Computed values

At the rVV10 level, WMoO6 (Pm) (remark: doubtful) shows a directionally averaged hole effective mass (harmonic mean) of 1.779 m₀.